DFT results

* interface of β-(Al0.375Ga0.625)2O3 with β-Al0.75In0.25GaO3, (001) orientation, at the in-plane lattice constant of β-(Al0.375Ga0.625)2O3: a dielectric-dependent hybrid + spin-orbit coupling conduction band offset ΔEc (positive if lower in the first layer) -0.282 eV, calculated energy gap of the first layer 5.937 eV, calculated energy gap of the second layer 5.610 eV